Simulation summary

amorphous Hf67Ta21Si12 oxide by r2SCAN (remark: a learned potential made the glass) -> DC dielectric constant 15.7
melt-quenched amorphous Hf22.9Sr13.3Sc1.9O61.9 by r2SCAN (remark: a learned potential made the glass) -> DC dielectric constant 15.6
melt-quenched amorphous Sn13Zn12.6Mg10.1Ga6.3O58.1 by r2SCAN+rVV10 (remark: a learned potential made the glass) -> mass per unit volume 5.441 g/cm^3, E 114 GPa, average cation coordination number 4.92, avg. bond length 2.011 Å, ΔEf -1.98 eV atom⁻¹
melt-quenched amorphous Y22.6Zr14.5O62.9 by r2SCAN (remark: a learned potential made the glass) -> DC dielectric constant 18.8